Calculated properties

Ga3 Ge1 Pd2 [No. 115], spin-orbit: if heavy
functional: linear response in r²SCAN
electron-phonon coupling parameter λel-ph: 0.74

Na2Pt3P [R-3m]
functional: linear response in r²SCAN
electron-phonon coupling parameter λel-ph: 0.43